At the transition-state theory on rev-vdW-DF2//r2SCAN+rVV10 level, the reaction O-[C4H12NSi]* + Ru(dmpd)2 → O-Ru(dmpd)* + [C4H12NSi]dmpd (Ru(dmpd)2 = bis(2,4-dimethylpentadienyl)ruthenium) at a full inhibitor layer of bis(dimethylamino)dimethylsilane (bound by SiMe2(NMe2)2 + H* → SiC4H12N* + C2H7N; 2.1 per nm²), less one molecule per cell, on amorphous SiO2 with 4.1 OH/nm² (1.45 nm² supercell, gas pressure 10 Pa) (remark: not checked against measurements; from a constrained structure, not a true saddle; one patch of a glass that a learned potential made; the reference layer relaxed to a lower form; the slab has a lower form; with estimated vibrations) shows a base-10 logarithm of the unimolecular rate constant from the adsorbed state in s⁻¹ at 250 °C of -31.2.
At the ωB97M-V//ωB97X-D3(BJ) level, the gas-phase dissociation InMe(AsH3) → In(AsH3) + CH3 (remark: not checked against measurements) shows a D_0 of 2.36 eV.
At the rev-vdW-DF2 level, the reaction Al(C2H5)F2* → AlF2* + C2H5* on Al-terminated γ-TiAl(110) (remark: this method puts whole depositions too far uphill) shows a reaction energy at infinite separation of the adsorbed species of 0.54 eV.
At the r2SCAN + spin-orbit coupling + Boltzmann transport with a constant mean free path level, CdPd3O4 in Pm-3n (r2SCAN structure) (remark: the same calculation in r2SCAN missed its lab check; it has a gap, or nearly one, in some functional, so may be no metal; the mean Hall coefficient's sign depends on the scattering that is assumed) shows a single-band carrier concentration at 295 K from the absolute value of the mean R_H of 0.354 ×10²² cm⁻³ and a μ_H(295 K) per nm of mean free path of 1.38 cm²/Vs.
According to r2SCAN + T-matrix and Boltzmann transport, Fe on B's site in BN in F-43m (charge +1, no free-carrier scattering, 1e20 defects/cm³, 300 K, relaxation-time approximation) (remark: this method missed its lab check on dopants that give free carriers; the defect's scattering is probably a little low) has a 50% accumulation frequency of the lattice thermal conductivity of 11 THz and a phonon mean free path Λ corresponding to a normalized cumulative thermal conductivity of 50% of 120 nm.
According to harmonic transition-state theory on r2SCAN+rVV10//rev-vdW-DF2, Mo(PF2)(PF3)2* dissociation into Mo(PF3)2* and PF2* on Mo(110) (remark: the same calculation in rev-vdW-DF2 missed its lab check on barriers) has a base-10 logarithm of the forward reaction rate constant in s⁻¹ at 200 °C of 7.4, a base-10 logarithm of the forward reaction rate constant in s⁻¹ at 300 °C of 8.3, a base-10 logarithm of the forward reaction rate constant in s⁻¹ at 400 °C of 9.0 and a 300 °C reverse rate constant per site at unit coverages, log10(k/s⁻¹) of -2.8.
At the B3LYP-D4/C-PCM level, the first transition state in the aqueous cleavage of the Si-Si bond of Si(SiH3)2(OH)-SiH3 (a cluster model of silicon) by F⁻ (2 further explicit waters, etchant at 1 mol/L, associative path; at this point: Si-F forms) shows a Si–Si(leaving group) distance of 2.351 Å, an imaginary frequency magnitude of 107 1/cm, a length of the partially formed Si-F bond of 2.153 Å and an entering group–reaction centre–leaving group angle of 80 degrees.
According to HSE06 on r2SCAN+rVV10 geometries, rock salt ZnO with Li on 8.33% of the cation sites and In on 8.33% of the cation sites (stress-free, one quasi-random Zn40Li4In4O48 cell) (remark: this method missed its lab check) has a calculated bandgap (counting any defect levels) of 2.7 eV.
At the HSE06 on r2SCAN geometries level, an In atom (bonded to 5 O; 2.70 Å from the defect) at an O vacancy holding two H (charge +2; as one H on metal and a hydroxyl; the missing O was bonded to 4 In; nearest metals In at 2.1 Å, In at 2.5 Å, In at 2.8 Å, In at 2.9 Å and In at 3.5 Å) in In2O3 in the amorphous phase (remark: such values missed their lab check, which had only other elements; a learned potential made the glass) shows a ¹¹⁵In nuclear quadrupole coupling constant (C_Q) of -247 MHz.
At the B2GP-PLYP-D3(BJ)//ωB97X-D3(BJ) level, the gas-phase dissociative electron attachment e⁻ + SiMe(NC4H8) → SiMe⁻ + NC4H8 (ligand: pyrrolidino) (remark: not checked against measurements) shows a thermochemical reaction threshold ΔE(0 K) of 3.25 eV.
According to DFT-r2SCAN, an O atom (bonded to 1 In, 1 Ga and 2 Zn; 2.97 Å from the defect) at an O vacancy holding one H (charge +1; as H on metal; the missing O was bonded to 1 In and 2 Zn; nearest metals Zn at 2.0 Å, In at 2.1 Å, Zn at 2.3 Å, Ga at 2.8 Å and Ga at 3.0 Å) in InGaZnO4 in the amorphous phase (remark: not checked against measurements; a learned potential made the glass; without the cell's charged background, about 0.2 eV higher per unit of positive charge; with the core hole its sign may differ) has an O 1s XPS binding energy shift (initial-state approximation) referenced to the mean of all O sites in the defect-free film of -0.12 eV and an initial-state O 1s core-level shift (CLS) from the same atom's binding energy in the pristine structure of 0.11 eV.
At the r2SCAN+rVV10//rev-vdW-DF2 level, SiHN(C(CH3)(NCH3))(CH3)* → SiN(C(CH3)(NCH3))(CH3)* + H* on the Ni(111) surface (remark: not checked against measurements) shows a reaction energy at infinite separation of the adsorbed species of -0.19 eV.